{"formula": "tetragonal CuBa2N2", "sg": "I4/mmm", "xc": "rSCAN", "calculated band gap [eV]": 0.00}
{"formula": "tetragonal MgGeP2", "sg": "I-42d", "xc": "DD-r2SCANH", "calculated band gap [eV]": 2.21, "expt.": "MgGeP2 (sphalerite, F-43m): band gap = 2.0 eV"}